[optB88-vdW//rev-vdW-DF2] reaction Ir(CO)2* → Ir(CO)* + CO* on Si-terminated IrSi(011) (axes b < a < c) precovered with 15.3 Si per nm², slab area 1.57 × 10⁻¹⁴ cm² per cell (remark: the same calculation in rev-vdW-DF2 missed its lab check on clean surfaces' barriers; the barrier may be too high, as the path starts above the reactants' lowest state; the surface itself rearranges; the layer is metastable; the clean surface was searched harder than the layer): ETS(covered) − ETS(clean), both relative to the gas phase = -0.66 eV
[r²SCAN] InAlP2 (space group P-4m2), Cu on Al's site (remark: the spin is unsure): number of unpaired spins in charge state +1 = 3, number of unpaired spins in charge state 0 = 2, number of unpaired spins in charge state -1 = 1, number of unpaired spins in charge state -2 = 0.0, Cu local moment for q = +1 (PAW sphere) = 0.43 μB, Cu local moment for q = 0 (PAW sphere) = 0.37 μB
[r2SCAN+rVV10//rev-vdW-DF2] reaction 1/2 [RuCl2(CO)3]2(g) + 3 [Al(CH3)2Cl]2(g) → RuAl2(s) + 4 Al(CH3)Cl2(g) + 3 CO(g) + 8 CH3(g) (remark: this method missed its lab check, putting depositions too far uphill): reaction energy without zero-point or thermal corrections = 16.74 eV, Gibbs free energy change at 200 °C for gaseous reactants and products each at 1 bar = 7.47 eV, Gibbs free energy change at 300 °C for gaseous reactants and products each at 1 bar = 5.77 eV, Gibbs free energy change at 400 °C for gaseous reactants and products each at 1 bar = 4.10 eV
[transition-state theory on RPBE with r2SCAN+rVV10's prefactor] a single Pd adatom at an A step (with a square microfacet) of Os(0001) (remark: the same calculation in r2SCAN+rVV10 missed its lab check on barriers): single-path hop rate of a step-attached adatom along the step foot at 25 °C = 190 s⁻¹, single-path hop rate of a step-attached adatom along the step foot at 100 °C = 24000 s⁻¹, single-path hop rate of a step-attached adatom along the step foot at 250 °C = 6e+06 s⁻¹, single-path hop rate of a step-attached adatom along the step foot at 400 °C = 1.3e+08 s⁻¹
[r2SCAN + T-matrix and Boltzmann transport] C (space group Fd-3m), Ni on C's site, charge +2, no free-carrier scattering, 1e20 defects/cm³ (remark: this method missed its lab check on dopants that give free carriers): mean defect-induced phonon scattering rate at 4 THz = 1.7 ns⁻¹, mean defect-induced phonon scattering rate at 6 THz = 42 ns⁻¹, mean defect-induced phonon scattering rate at 8 THz = 470 ns⁻¹, mean defect-induced phonon scattering rate at 12 THz = 48 ns⁻¹, mean defect-induced phonon scattering rate at 16 THz = 89 ns⁻¹, mean defect-induced phonon scattering rate at 24 THz = 110 ns⁻¹
[rev-vdW-DF2//r2SCAN+rVV10] hydroxylated α-cristobalite SiO₂(101) with 4.9 single silanols per nm², reaction O-VCl3* + NH3 → O-VCl2(NH2)* + HCl (co-reactant's ligand exchange; following O-H* + VCl4 → O-VCl3* + HCl; the grafted V is bonded to one O and one OH of the surface), slab model with a 1.63 nm² lateral cell (remark: not checked against measurements): E_ads of the unreacted molecule (negative = bound) = -1.26 eV, energy of reaction between isolated reactants and isolated products = 0.52 eV, reaction energy from separated reactants to separated products, best site found = 0.29 eV, reaction energy ΔE, separated reactants → adsorbed products (before desorption) = 0.27 eV, desorption energy of the volatile product = 0.24 eV
[r²SCAN] amorphous indium zinc oxide with an atomic In:Zn ratio of 1:3, In atom (bonded to 5 O; 3.56 Å from the defect) at an O vacancy holding one H (charge -1; as H on metal; the missing O was bonded to 1 In and 3 Zn; nearest metals Zn at 1.3 Å, In at 2.0 Å, Zn at 2.1 Å, Zn at 2.3 Å and Zn at 3.1 Å) (remark: such values missed their lab check, which had only other elements; a learned potential made the glass; it may ionize in a larger cell; metals trap two of the electrons, and in HSE06 such forms are almost never as stable as charge +1): ¹¹⁵In quadrupole coupling C_Q (eQV_zz/h) = 124 MHz, EFG tensor asymmetry = 0.53
[PBEsol + Kubo-Greenwood] W (space group Im-3m), randomly placed Sn atoms on W sites, concentration of 3.0 per 100 host sites, no thermal vibrations, isotropic average (remark: spin-orbit coupling, which is left out, would probably raise it): residual resistivity ρ0 = 26.5 μΩ-cm, residual resistivity per unit defect concentration = 8.8 μΩ cm per % of sites
[DD-r2SCAN] monoclinic Ga₂O₃, pair made of a S-on-O substitution and an O vacancy defect (S_{O}–Vac_{O}), energetically preferred configuration in each charge state (remark: not checked against measurements): relaxation volume in charge state 0 = 6.8 Å3, biaxial strain coefficient of the formation energy, (001) plane, tensile strain positive, charge state q = 0 = -1 meV/%, ∂E_form/∂ε for [100] uniaxial loading with free lateral relaxation, tensile strain positive, charge 0 = -25 meV/%
[binary-encounter-Bethe (BEB) theory on G0W0 levels//ωB97X-D3(BJ)] gaseous Zr(OMe)3(SMe), name: (methanethiolato)trimethoxozirconium (remark: not checked against measurements): total electron-impact ionization cross section at 10 eV = 0.449 Å², total electron-impact ionization cross section at 12 eV = 1.86 Å², total electron-impact ionization cross section at 15 eV = 4.65 Å², total electron-impact ionization cross section at 20 eV = 10.5 Å², total electron-impact ionization cross section at 30 eV = 18.7 Å², total electron-impact ionization cross section at 50 eV = 25.4 Å²
[HSE] alpha-Al₂O₃ (space group R-3c), pair made of a C-on-Al substitution and a Ca-on-Al substitution (C_{Al}–Ca_{Al}), charge +1, spin 1/2, about C1 symmetry, nucleus: Al with 6 O at 1.80 to 2.00 Å, 1.8 Å from the atom with the most spin (remark: a lower, rearranged state exists): ²⁷Al quadrupolar coupling constant = -5.92 MHz, asymmetry parameter of the electric-field-gradient (EFG) tensor = 0.49, net unpaired spin inside the atomic Voronoi polyhedron = -0.003 electrons, integrated s spin density inside the atomic PAW sphere = -0.002 electrons, p contribution to the site's PAW-sphere spin magnetisation = -0.004 electrons
[r²SCAN] diffusion of the Al vacancy along the coincidence interface of Al3Sc(111) with N-terminated wurtzite AlN(000-1), matched at 4:13 surface cells, rotated by 13.9°, AlN strained by 3.2% and 3.2% (remark: this method missed its lab check; an idealized interface): migration energy along [10-1] = 0.93 eV, migration energy along [-12-1] = 0.95 eV, minimum migration barrier over directions, relative to the bulk value = -0.13 eV, migration barrier in the easiest direction minus the bulk's, plus the segregation energy = -0.87 eV
[HISS + transition-state theory with a kT/h prefactor] O vacancy near the interface of a HfO₂ and SiO₂ bilayer on Si(110), HfO₂ outermost, 0.5 Å into the amorphous SiO2 from interface 1, the upper (110) face of Si against SiO2, total charge +1, reaction: among the atoms of Si-H-Si, a step that breaks Si-H and forms Si-Si and O-H (remark: one path at one site in one model; a more direct path may be much lower; more than one step, with one saddle converged; not checked against measurements): log10 of the ZPE-corrected forward rate constant in s⁻¹ at 125 °C = -6.8, log10 of the ZPE-corrected forward rate constant in s⁻¹ at 400 °C = 1.5
[binary-encounter-Bethe (BEB) theory on G0W0 levels//ωB97X-D3(BJ)] gaseous In(hfac), name: (hexafluoroacetylacetonato)indium (remark: not checked against measurements): electron-impact ionisation rate coefficient for Maxwellian electrons at kT = 2 eV = 3.3e-16 m³/s, electron-impact ionisation rate coefficient for Maxwellian electrons at kT = 3 eV = 2.7e-15 m³/s, electron-impact ionisation rate coefficient for Maxwellian electrons at kT = 5 eV = 1.9e-14 m³/s, electron-impact ionisation rate coefficient for Maxwellian electrons at kT = 10 eV = 1.1e-13 m³/s
[PBE0-D3(BJ)//ωB97X-D3(BJ)] gas-phase oxidative addition of HI to Co(CH₂CHCH₂)(CO)₂ to form CoH(CH₂CHCH₂)I(CO)₂ (remark: the same calculation in ωB97M-V missed its lab check on activation energies): 298 K enthalpy of the transition structure for elementary step 2 of 2 on the singlet PES relative to infinitely separated reactants = -14.8 kJ mol⁻¹
[optB88-vdW//rev-vdW-DF2] SiH₃CH₃ coadsorbed with a pre-existing acetylacetonate adlayer (2.6 acac per nm²) on a Co/Si-terminated CoSi(100) slab, 1.56 nm² cell, acac: acetylacetonate (remark: the same calculation in rev-vdW-DF2 missed its lab check on clean surfaces): energy of adsorption (negative = exothermic) = -0.47 eV
[PBEsol on rescaled r2SCAN geometries] additional B atom in a-Ti₆₀Ni₄₀, in one cell, at the most stable site, with nearby atoms Ni 2.12, Ni 2.17, Ti 2.32, Ti 2.39, Ti 2.44, Ti 2.45, Ti 2.53, Ti 2.56, Ti 2.59 Å away, without zero-point energy (remark: not checked against measurements; a most stable site has a host atom moved to another place, and a lower one may have been missed; a learned potential made the glass): solution energy at the most stable site per atom, relative to α-rhombohedral B = -1.80 eV
[RPBE//rev-vdW-DF2] MoO₂F₂ adsorbed on CH₃-precovered Mo(110) with 7.1 CH₃ per nm², slab area 1.12 × 10⁻¹⁴ cm² per cell (remark: the same calculation in rev-vdW-DF2 missed its lab check on clean surfaces): energy of adsorption (negative = exothermic) = -0.79 eV
[r2SCAN+rVV10] substrate-free Hf₀.₅Zr₀.₅O₂ film with a thickness of 8 cation layers, cut parallel to the (011) plane of the polar Pca21 crystal, polar c axis, alternating Hf/Zr planes, 1 × (O → NH) per 37 Å² surface cell on each side (remark: not checked against measurements; it may have no barrier to the lower form; only metastable): average bond length of 2-fold coordinated O at the negative polar surface = 2.05 Å, ⟨q_Bader⟩ of O bound to 2 cations at the P− face = -1.31 e, average bond length of 3-fold coordinated O at the negative polar surface = 2.12 Å, ⟨q_Bader⟩ of O bound to 3 cations at the P− face = -1.31 e, average cation–OH bond length for 2-fold coordinated OH on the negative polar surface = 2.22 Å, ⟨q_Bader⟩ for OH coordinated by 2 cations on the negative polar face = -0.72 e
[GGA-PBEsol] hydroxylated hexagonal La2O3(0001), with 10.0 OH per nm², band of the O-H stretch of weakly hydrogen-bonded OH bonded to three La (one mode per cell) at the reacting site after the step O-H* + SiMe3(NMe2) → O-SiMe3* + HNMe2, 1.2 nm² cell (remark: one of several forms of this termination; the product may have lower forms): bond length averaged over the stretching bonds = 0.974 Å
[r2SCAN ΔSCF] amorphous indium gallium oxide with an atomic In:Ga ratio of 1:5, Ga atom (with a share of the trapped electrons; neighbours O at 1.86, 1.90 and 1.96 Å; nearest metal Ga at 2.62 Å; 1.41 Å from the defect) at an O vacancy (charge 0; the missing O was bonded to 1 In and 2 Ga; nearest metals Ga at 1.3 Å, Ga at 1.4 Å, In at 2.6 Å, Ga at 3.3 Å and In at 3.7 Å) (remark: not checked against measurements; a learned potential made the glass): Ga 2p core-level shift (CLS) from the mean Ga binding energy in the pristine film = -0.61 eV
[PBEsol on HSE06 geometries] zincblende InP, pair made of an O-on-P substitution and a H interstitial (O_{P}–Hᵢ), charge +1, spin 1/2, about C3v symmetry, nucleus: P with 4 In at 2.55 to 2.56 Å, 8.11 Å from the atom with the most spin, mean of 3 alike (remark: this charge is never the stable one; the isotropic part lacks core polarization; in a test radical the isotropic part was over 25% off the all-electron value): A_iso(³¹P) = 29.6 MHz, dipolar ³¹P hyperfine coupling T (A∥ = A_iso + 2T) = 4.93 MHz
[PBEsol (partly with r2SCAN force constants) + T-matrix] cubic BAs, O interstitial (Oᵢ), electrically neutral (remark: not checked against measurements; from a small supercell, whose images affect the defect strongly; rough, as an atom is too loosely held to be harmonic): first (lowest) phonon-scattering resonance frequency, from phase shifts, whether sharp or broad = 1.3 THz
[r2SCAN with HSE06 band edges] rutile GeO2 (space group P42/mnm), P on O's site (remark: a further charge may be stable; this method missed its lab check): most positive stable charge state = 7 e
[r2SCAN+rVV10] single Ta atom adsorbed on the Al(111) surface at a biaxial tensile strain of 3% (remark: this method missed its lab check on metal adatoms): adsorption energy relative to the free atom (negative = bound) = -4.581 eV
[HSE] H interstitial in amorphous In-Al-Zn-O (In:Al:Zn = 3:1:2), S5 (154-atom structural model) (remark: a learned potential made the glass; the activation energy is too high, to judge by measurements on In-Ga-Zn oxides): Em (long-range, from the deepest site), q = +1 = 1.27 eV
[r2SCAN+rVV10] bare RuO₂(110) facet, reaction Ti(NMe2)4 → Ti(NMe2)3* + NMe2* (dissociative adsorption), slab model with a 1.18 nm² lateral cell (remark: not checked against measurements; other bonds change too; r2SCAN+rVV10's magnetism here may be an artefact): reaction energy with the separated reactants as the zero of energy, to the product = -3.48 eV
[r2SCAN+rVV10] initially bare rutile TiO2(110), after replacing 5.2 O per nm² by S, periodic surface cell, 1.15 nm² in area (remark: sensitive to the slab's thickness): mean QTAIM (Bader) atomic charge of added S bonded to 3 Ti = -0.94 e, mean length of the S-Ti bonds formed by added S with Ti coordination number 3 = 2.438 Å
[RPBE-D3//r2SCAN+rVV10] TaF₅ on clean monoclinic ZrO₂(-111), molecular adsorbate, areal density 0.75 nm⁻² (remark: not checked against measurements; counts from the monomer, though the vapour can be largely dimers): adsorption energy, defined as E(adsorbate/surface) − E(surface) − E(free adsorbate) = -2.56 eV
[ωB97M-V/C-PCM//B3LYP-D4] Si-Cl cleavage reaction between the HF₂⁻ anion and halogen-etched silicon in aqueous media (cluster model: Si(SiH₃)₃-Cl), 4 additional explicit H₂O, etchant at 1 mol L⁻¹, associative reaction path (remark: this method missed its lab check): ΔGRC relative to isolated reactants (T = 25 °C) = 20.2 kJ mol⁻¹, Gibbs free energy of the intermediate (adduct) relative to the separated reactants at 25 °C = -20.7 kJ mol⁻¹, Gibbs free energy change from the separated reactants to the product complex at 25 °C = -29.8 kJ mol⁻¹
[optB88-vdW//rev-vdW-DF2] adsorbed CH₃OH on Ru(0001) bearing 1.3 preadsorbed 1,5-cyclooctadiene (cod) molecules per nm², 1.59 nm² cell, cod: 1,5-cyclooctadiene (remark: the same calculation in rev-vdW-DF2 missed its lab check on clean surfaces; the clean surface's cell may differ in width): ΔE_ads relative to the clean surface (positive = weaker adsorption) = 0.13 eV
[PBE0-D3(BJ)/SMD//B3LYP-D4] Ge–Ge bond rupture on H₂O attack in aqueous medium (germanium represented by the cluster GeH₂(GeH₃)–GeH₃), neat H₂O, direct path not via an adduct, 4 added explicit H₂O (remark: this method missed its lab check; the change with temperature is unreliable; ωB97M-V's barriers for Ge and SiGe are far above those from measured etch rates): log10 of the pseudo-first-order Eyring rate constant per bond in s⁻¹ at 80 °C in pure water = -13.1, log10 of the pseudo-first-order Eyring rate constant per bond in s⁻¹ at 160 °C in pure water = -9.9